According to r²SCAN, Hf3TiN4 (Cmmm) has a shear modulus of 171 GPa and a Young's modulus of 426 GPa. According to optB86b-vdW, protactinium pentachloride (C2/c) has a binding energy of chains of 150 meV/Å and a free chain's energy above the lowest solid of 150 meV/Å. According to r²SCAN, tetragonal barium peroxide has a calculated least direct gap of 2.60 eV. According to derived from the RPA on the spins' coupling (on r2SCAN+U's orbitals), Mn3(AsO4)2 (P21/c) has a lead of the best antiparallel order over parallel spins by the RPA of 14 meV per magnetic atom. At the r2SCAN+rVV10 level, the Cd<sub>4</sub>Te<sub>3</sub>Se(110) surface (Pmn2<sub>1</sub>) shows a surface energy of 0.35 J/m². According to r2SCAN+rVV10, Th3Sn2N2 (C2/m) has a shear modulus of 46 GPa and a Young's modulus of 117 GPa. According to GW (G₀W₀@HSE06), Al(IO3)3 (P63) has a calculated band gap of 6.23 eV. According to HSE, AuSc<sub>3</sub>O<sub>6</sub> (Pbca) has a calculated band gap of 2.58 eV. At the r²SCAN level, L12 Ni<sub>3</sub>Pt (Pm-3m) shows a largest atomic moment of 0.90 μB, a magnetisation of 0.70 T, a size of the spin polarisation at Fermi level of 76 % and a lead of parallel spins over the best other order of 82 meV per magnetic atom. Experimentally, Ni3Pt (Pm-3m) has a saturation moment per atom of 0.38 μB (Cu3Au type (L1_2), ordered, annealed, ordered; extrapolated to 0 K). According to r2SCAN+rVV10, Sr<sub>3</sub>B<sub>2</sub>S<sub>6</sub> (C2/c) has a net moment of 0.00 μB per atom. According to r2SCAN+U+rVV10, V(BF<sub>4</sub>)<sub>2</sub> (C2/m) (remark: the magnetic order is undecided) has a net moment of 0.27 μB per atom. According to r2SCAN+U, Fe<sub>5</sub>SiO<sub>8</sub> (P2<sub>1</sub>/c) has a calculated least direct gap of 1.25 eV. According to r²SCAN, the zircon-type scandium arsenate(310) surface has a surface energy of 0.86 J/m². According to r2SCAN+U, Ni2Ge3O8 (C2/m) has a calculated least direct gap of 3.07 eV. According to r²SCAN, MgGaO(PO<sub>4</sub>) (C2/c) has a density of 3.98 g/cm³ and a cohesive energy of 5.30 eV/atom. At the PBEsol+DMFT at 600 K level, calcite-type VBO3 (R-3c) shows a magnetic ions' share of the states at the poorer edge of the gap by DMFT, taken as 0 if there is no gap or a wide band sets it of 90 %. According to HSE, Li<sub>2</sub>AgF<sub>6</sub> (P4<sub>2</sub>/mnm) has a largest atomic moment of 0.41 μB, a magnetisation of 0.00 T and a lead of parallel spins over the best other order of -7 meV per magnetic atom. According to r²SCAN, Y<sub>3</sub>Pt (Pnma) (no spin) has a density of 6.86 g/cm³, a cohesive energy of 5.26 eV/atom and a states at Fermi level of 1.004 per eV per atom. At the r²SCAN level, CaPt<sub>4</sub>Ge<sub>2</sub> (P4<sub>2</sub>/mnm) shows an energy of formation of -0.73 eV per atom. According to r2SCAN+rVV10, Bi<sub>3</sub>In<sub>2</sub>Se<sub>7</sub>I (Pnma) has a bulk modulus of 30 GPa. At the G₀W₀@r2SCAN (with r2SCAN's spin-orbit coupling added) level, tungsten sulfoselenide (P-3m1) shows a calculated least direct gap by G0W0 with spin-orbit coupling of 1.90 eV and a calculated excess of the least direct gap over the band gap by G0W0 with spin-orbit coupling of 0.68 eV. According to r²SCAN, monoclinic yttrium oxyhydroxide has an energy of formation of -2.87 eV per atom. At the derived from VASP (r2SCAN) and from the RPA on formation and cohesion (on r2SCAN's orbitals) level, ZnAlPS (R3m) shows an excess of the RPA's formation energy over the functional's of -0.056 eV per atom. At the r²SCAN level, Hf<sub>2</sub>TlC (P6<sub>3</sub>/mmc) shows a net moment of 0.00 μB per atom. According to r2SCAN+rVV10, K<sub>2</sub>TeS<sub>4</sub> (P1) has a calculated band gap of 1.31 eV. According to r2SCAN+rVV10, γ-copper(I) bromide has a net moment of 0.00 μB per atom. At the r²SCAN level, La<sub>3</sub>InO<sub>6</sub> (Cmc2<sub>1</sub>) shows a density of 6.33 g/cm³, an energy above competing phases of 29 meV/atom and a cohesive energy of 6.33 eV/atom. At the r²SCAN level, Ag<sub>2</sub>HgGeTeSe<sub>3</sub> (Cm) shows a net moment of 0.00 μB per atom. At the HSE level, Ba<sub>3</sub>Si<sub>6</sub>O<sub>9</sub>N<sub>4</sub> (P3) shows a calculated band gap of 6.05 eV. According to r²SCAN, KH<sub>2</sub>PO<sub>3</sub>S (Cm) has a bulk modulus of 26 GPa. According to r²SCAN, aluminum monosulfide (R3m) has a density of 2.16 g/cm³, an energy above competing phases of 18 meV/atom and a cohesive energy of 4.29 eV/atom. According to r²SCAN, Fe7Ni3 (C2/m) has a net moment of 2.21 μB per atom. In the lab, Fe0.7Ni0.3 (alloy) shows a saturation moment per atom of 2.272 μB (2 K, mean moment, mainly bcc with minor fcc before annealing).